Simulation summary

Formula & Space group & System & Functional & Remark & E(α = 1 μm⁻¹) [eV] \\
\hline
Ga2Te5 & C2/m & - & r2SCAN with independent particles and HSE06's gap, where absorption reaches 1 per μm & by direct transitions alone, 0.50 eV above the indirect gap & 1.19 \\
SrSn3O2F10 & C2/m & - & r2SCAN with independent particles and HSE06's gap, where absorption reaches 1 per μm & 0.60 eV above the gap & 6.02 \\
Ba$_{2}$Sc$_{2}$O$_{5}$ & Ima2, #46 & - & r2SCAN with independent particles and HSE06's gap, where absorption reaches 1 per μm & 0.48 eV above the gap & 4.69 \\
Ga$_{2}$GeTe & I$\bar{4}$2d, #122 & gap: HSE06, wavelength: 589, thickness: 500 & r2SCAN with independent particles and HSE06's gap, where absorption reaches 1 per μm & - & 1.38 \\
CaFe$_{3}$Ti$_{4}$O$_{12}$ & Im$\bar{3}$, #204 & - & r2SCAN+U with independent particles and r2SCAN+U's gap, where absorption reaches 1 per μm & 0.38 eV above the gap & 1.92 \\
Zn$_{2}$Sn$_{2}$As$_{3}$P & C2, #5 & gap: HSE06, wavelength: 589, thickness: 500 & r2SCAN+rVV10 with independent particles and HSE06's gap, where absorption reaches 1 per μm & - & 1.05 \\
Mg$_{4}$CdTe$_{5}$ & I$\bar{4}$, #82 & - & r2SCAN with independent particles and G0W0's gap, where absorption reaches 1 per μm & - & 3.65 \\
Ba2AgScO4 & P4/mmm & gap: HSE06, wavelength: 589, thickness: 500 & r2SCAN with independent particles and HSE06's gap, where absorption reaches 1 per μm & by direct transitions alone, 0.26 eV above the indirect gap & 3.42 \\
TmMn$_{2}$O$_{5}$ & Pbam, #55 & gap: HSE06, wavelength: 365, thickness: 500 & r2SCAN with independent particles and HSE06's gap, where absorption reaches 1 per μm & by direct transitions alone, 0.04 eV above the indirect gap & 3.05 \\
chalcopyrite InGaP$_{2}$ & I$\bar{4}$2d, #122 & gap: HSE06, wavelength: 589, thickness: 500 & r2SCAN with independent particles and HSE06's gap, where absorption reaches 1 per μm & - & 2.27 \\
α-Bi$_{2}$O$_{2}$(SeO$_{3}$) & Aem2, #39 & - & r2SCAN with independent particles and HSE06's gap, where absorption reaches 1 per μm & by direct transitions alone, 0.26 eV above the indirect gap & 4.48 \\
Ge$_{4}$SeS$_{3}$ & P$\bar{1}$, #2 & gap: HSE06, wavelength: 589, thickness: 500 & r2SCAN+rVV10 with independent particles and HSE06's gap, where absorption reaches 1 per μm & 0.44 eV above the gap & 2.06 \\
B6As & R-3m & - & r2SCAN+rVV10 with independent particles and HSE06's gap, where absorption reaches 1 per μm & by direct transitions alone, 1.00 eV above the indirect gap & 4.40 \\
MnFeO$_{3}$ & Ibca, #73 & gap: own, wavelength: 614, thickness: 200 & r2SCAN+U with independent particles and r2SCAN+U's gap, where absorption reaches 1 per μm & 0.34 eV above the gap & 1.67 \\
cavoite (CaV$_{3}$O$_{7}$) & - & - & r2SCAN+U with independent particles and r2SCAN+U's gap, where absorption reaches 1 per μm & - & 2.46 \\
Ca$_{3}$AgHf$_{3}$F$_{20}$ & P6$_{3}$/m, #176 & gap: HSE06, wavelength: 589, thickness: 500 & r2SCAN with independent particles and HSE06's gap, where absorption reaches 1 per μm & - & 2.86 \\
orthorhombic Lu$_{2}$Mo$_{3}$O$_{12}$ & - & - & r2SCAN with independent particles and HSE06's gap, where absorption reaches 1 per μm & by direct transitions alone, 0.09 eV above the indirect gap & 5.57 \\
TiSnO$_{4}$ & Cmmm, #65 & - & r2SCAN with independent particles and HSE06's gap, where absorption reaches 1 per μm & 0.70 eV above the gap & 4.11 \\
orthorhombic CaHfO$_{3}$ & Pnma, #62 & gap: HSE06, wavelength: 589, thickness: 500 & r2SCAN with independent particles and HSE06's gap, where absorption reaches 1 per μm & - & 6.28 \\
Li4Mn3V3W2O16 & Cm & gap: own, wavelength: 589, thickness: 500 & r2SCAN+U with independent particles and r2SCAN+U's gap, where absorption reaches 1 per μm & - & 1.09 \\
GaAl4Sb5 & Imm2 & - & r2SCAN with independent particles and HSE06's gap, where absorption reaches 1 per μm & by direct transitions alone, 0.28 eV above the indirect gap & 1.85 \\
SrTi$_{2}$O$_{5}$ & Pnma, #62 & gap: own, wavelength: 589, thickness: 500 & r2SCAN with independent particles and r2SCANh's gap, where absorption reaches 1 per μm & by direct transitions alone, 0.18 eV above the indirect gap & 4.55 \\
hexagonal InGaO$_{3}$ & - & - & r2SCAN+rVV10 with independent particles and HSE06's gap, where absorption reaches 1 per μm & by direct transitions alone, 0.26 eV above the indirect gap & 3.61 \\
wolframite NiWO$_{4}$ & - & - & r2SCAN+U with independent particles and r2SCAN+U's gap, where absorption reaches 1 per μm & by direct transitions alone, 0.19 eV above the indirect gap & 3.34 \\